DFT results

Ir₂CaO₆ (P3̄1m) by LDA -> magnetic moment per atom 0.2 Bohr magnetons per atom
InScY₆N₈ (P2/m), point defect Va_Y⁰ (site 3 of 4), 32-atom cell, from the pure elements by LDA (remark: doubtful: it includes the strain energy of another functional's geometry) -> defect formation energy 9.6 eV
AgAlS2 (P3m1), Fe substituting for Ag, 1 in 9 by HSE06 -> energy of substitution 0.5 eV
Zn₂Hg₂CdSe₅ (F222), point defect As_Se (next to 2 Hg and 2 Zn), 1 in 15 by PBEsol+D3(BJ) -> calculated energy separation between the highest filled and lowest empty states 0.000 eV
MoSn2O6 (P42/mnm), S substituting for O (site 1 of 2), 1 in 24 by HSE06 -> calculated largest Eg near the Fermi energy 1.366 eV, calculated energy separation between the highest filled and lowest empty states 1.366 eV, total spin moment per cell 8 μ_B, largest atomic spin magnetic moment 1.300 μ_B
PbSn₅O₈ (P1̄) by LDA -> hole effective mass (harmonic mean over directions) 1.022 m_0
In₅CuY (P4/mmm), point defect In_Cu⁰, 28-atom cell by N12 -> N(E) within ~0.4 eV of EF 0.389 states/eV per atom
In2GaAlN4 (P-42m), neutral Al-on-In antisite, 32-atom cell, from the pure elements by SOGGA -> defect formation energy -2.7 eV
Zr2Ta2WC5 (C2/m), neutral Zr vacancy, 30-atom cell by HSE06 -> N(E) within ~0.4 eV of EF 0.212 states/eV per atom
Al₂Ru (I4/mmm), point defect Pb_Ru, 1 in 16 by PET-OMAD-S (machine-learned potential) -> energy of substitution 5.5 eV
indium sulfide (Cm), sheet, 2 layers by HSE06+D3 -> mean nearest-neighbor separation 2.493 Å, out-of-plane distance between the outermost atoms 15.25 Å, mean spacing of neighbouring layers 9.203 Å
FeMnB₃ (Cmcm) by HSE06 (remark: doubtful: it includes the strain energy of another functional's geometry) -> ΔEf -0.1 eV atom⁻¹
Ga₃PdSc₂ (P6₃/mmc), point defect Va_Sc⁰, 36-atom cell, from the pure elements by PET-OMAD-S (machine-learned potential) -> defect formation energy 1.9 eV
RuNiLaGe₂ (I4̄m2), point defect Ge_Ru⁰, 25-atom cell by PBEsol -> N(E) within ~0.4 eV of EF 0.582 states/eV per atom
ZrY₂P₃ (I4/mmm) by HSEsol+SOC -> N(E) within ~0.2 eV of EF 0.222 states/eV per atom
Cu₃NiPt₂ (I4₁/amd), (001) surface plane, 22.0 Å film by PBEsol -> electron work function 5.4 eV